Calculated properties

r²SCAN+rVV10 run on Sc3Se2S2 in C2/m, (101) surface finished: work function = 3.76 eV
r²SCAN+rVV10 with the gap of G0W0@r²SCAN, with independent particles run on spinel Sn3N4 in Fd-3m, gap: G0W0, wavelength: 193, period: 100, width: 30, height: 150 finished: film's refractive index n at 193 nm = 2.87, film's extinction coefficient k at 193 nm = 0.98